Q: What does HSE06 give for Ca2Cu3Si (space group R-3m) (on the lattice of Ca2Ir3Si)?
A: The calculated band gap is 0.0 eV.

Q: What does r²SCAN give for cubic Ti7Ge (space group Pm-3) (on the lattice of V7Ge)?
A: The calculated band gap is 0.0 eV.

Task: estimate the HSE06 result for Na2TaBiO6 (space group R3) (-1.6% biaxial strain in the (10-10) plane).
Answer: calculated band gap 2.8 eV

Task: estimate the WC result for cubic MgHfIrAl (space group F-43m).
Answer: calculated band gap 1.0 eV

Q: What does HSE06 give for cubic VPtAl (space group F-43m) (on the lattice of TaPtAl) (remark: doubtful)?
A: The calculated band gap is 0.8 eV.

Task: estimate the LDA result for orthorhombic HfNb2 (space group Cmcm).
Answer: calculated band gap 0.0 eV

Q: What does r2SCAN+D3(BJ) give for LiPbSb (space group F-43m)?
A: The calculated band gap is 0.0 eV.

Task: estimate the r²SCAN result for orthorhombic TaSi (space group Pnma).
Answer: calculated band gap 0.0 eV

Task: estimate the vdW-DF3-opt2 result for rhombohedral Nb2W5 (space group R-3m).
Answer: calculated band gap 0.0 eV

Q: What does HSE06 give for tetragonal Pt5Cu (space group P4/mmm)?
A: The calculated band gap is 0.0 eV.

Q: What does HSE06 give for tetragonal CaMg2Pd3 (space group P4/mmm)?
A: The calculated band gap is 0.0 eV.

Q: What does HSE06 give for orthorhombic La2GaSn (space group Amm2)?
A: The calculated band gap is 0.0 eV.

Q: What does mBJ give for AlBP2 (space group R3m) (at 2 GPa)?
A: The calculated band gap is 1.3 eV.

Task: estimate the HSE06 result for BaRh2GaAs (space group I4mm) (-1% biaxial strain in the (100) plane).
Answer: calculated band gap 0.0 eV

Q: What does LDA (VWN) give for Zr6Al2GaN3 (space group C2/m)?
A: The calculated band gap is 0.0 eV.

Task: estimate the DD-RSH-CAM result for AgMgZnGaS4 (space group I-4).
Answer: calculated band gap 3.7 eV